Simulation summary

Task: estimate the CCSD(T)//ωB97X-D3(BJ) result for dissociative electron attachment to gas-phase ZnF(OH) producing ZnF⁻ and OH (remark: not checked against measurements).
Answer: E_th (thermochemical, 0 K) 2.32 eV

Q: What does r2SCAN-D4//ωB97X-D3(BJ) give for the gas-phase dissociative ionization e⁻ + (CH2SiH2)2 → C2H7Si2 (SMILES [CH]1[SiH2]C[SiH2]1) + H⁺ + 2 e⁻ (parent molecule: 1,3-disilacyclobutane) (remark: not checked against measurements)?
A: The E_th (thermochemical, 0 K) is 17.59 eV.

Q: What does B2GP-PLYP-D3(BJ)//ωB97X-D3(BJ) give for the gas-phase dissociative ionization e⁻ + InCl2(NHtBu) → InCl2 + NHtBu⁺ (rearranged) + 2 e⁻ (remark: not checked against measurements)?
A: The E_th (thermochemical, 0 K) is 7.69 eV.

Q: What does ωB97M-V//ωB97X-D3(BJ) give for the electron-impact fragmentation of CF3OCHF2 gas into the anion CF3O⁻ and the cation CHF2⁺ (parent molecule: difluoromethyl trifluoromethyl ether) (remark: not checked against measurements)?
A: The E_th (thermochemical, 0 K) is 8.66 eV.

Task: estimate the r2SCAN-D4//ωB97X-D3(BJ) result for the gas-phase dissociative ionization e⁻ + WCl2(OH) → WCl2⁺ + OH + 2 e⁻ (remark: not checked against measurements).
Answer: E_th (thermochemical, 0 K) 12.76 eV

Task: estimate the ωB97M-V//ωB97X-D3(BJ) result for the gas-phase EI fragmentation pathway AgCl(PH3) + e⁻ → [AgCl]⁺ + PH3 + 2e⁻ (remark: not checked against measurements).
Answer: E_th (thermochemical, 0 K) 11.08 eV

Q: What does CCSD(T)//ωB97X-D3(BJ) give for OH⁻ formation from PtO(OH)2 by gas-phase DEA with loss of neutral PtO(OH) (remark: not checked against measurements; some of this molecule's thresholds have a large triples correction; spin-contaminated)?
A: The E_th (thermochemical, 0 K) is 0.49 eV.

Q: What does ωB97M-V//ωB97X-D3(BJ) give for the gas-phase dissociative ionization e⁻ + InCl(NH3) → In(NH3) + Cl⁺ + 2 e⁻ (remark: not checked against measurements)?
A: The E_th (thermochemical, 0 K) is 17.56 eV.